| Crystal | Space group | System | Functional | Remark | Lanthanum-139 principal hyperfine constant closest to zero [MHz] | Lanthanum-139 principal hyperfine constant A_2 (second largest in magnitude) [MHz] | Principal ¹³⁹La hyperfine coupling of largest magnitude [MHz] |
|---|---|---|---|---|---|---|---|
| A-type lanthanum oxide | - | Sr_La–F_O pair, charge +1, spin 1/2, on the O site with 6 La at a mean 2.73 Å, about C1 symmetry, nucleus: La with 7 O at 2.31 to 2.83 Å, 2.83 Å from the atom with the most spin | HSE06 | a lower, rearranged state exists; the isotropic part lacks core polarization | -12.0 | -24.4 | -25.4 |
| zircon-type ZrSiO4 | - | La_Zr–La_Zr pair, charge +2, spin 2, about C2 symmetry, nucleus: La with 8 O at 2.30 to 2.73 Å, part of the defect, 4.85 Å from the atom with the most spin, mean of 2 alike | HSE06 | the defect's images may have set the spin's place; the isotropic part lacks core polarization | -2.05 | 4.73 | 6.97 |
| α-alumina | #167 | La_Al–Ge_Al pair, charge 0, spin 1/2, about C1 symmetry, nucleus: La with 9 O at 2.14 to 2.88 Å, part of the defect, 3.31 Å from the atom with the most spin | HSE06 | this charge is never the stable one; the isotropic part lacks core polarization | -1.38 | -2.19 | -2.52 |
| HfO2 | Pca21 | La on Hf's site, charge +2, spin 3/2, about C1 symmetry, nucleus: La with 8 O at 2.28 to 2.95 Å, part of the defect, 4.67 Å from the atom with the most spin | HSE06 | a lower, rearranged state exists; the ground state is unsure; the defect's images may have set the spin's place; the electron may be partly the host's own; the isotropic part lacks core polarization | 26.9 | 38.2 | 74.0 |